Calculated properties

Calculations on the reaction O-H* + HfCl4 → O-HfCl3* + HCl at a full inhibitor layer of 2,2,6,6-tetramethyl-3,5-heptanedione (enol) (bound by Hthd + OH* → C11H19O2* + H2O; 1.4 per nm²) on amorphous SiO$_{2}$ with 4.1 OH per 100 Å² of surface (1.45 nm² supercell, gas pressure 10 Pa) with transition-state theory on optB88-vdW//r2SCAN+rVV10 (remark: not checked against measurements; a higher saddle may lie on the way; an unconfirmed saddle; one patch of a glass that a learned potential made; the reference layer relaxed to a lower form; the slab has a lower form; with estimated vibrations) yield a log10 of the net rate per site in s⁻¹ at 150 °C, for this reaction in the absence of competing ones of 3.6, a log10 of the net rate per site in s⁻¹ at 250 °C, for this reaction in the absence of competing ones of 2.8 and a log10 of the net rate per site in s⁻¹ at 350 °C, for this reaction in the absence of competing ones of 2.2.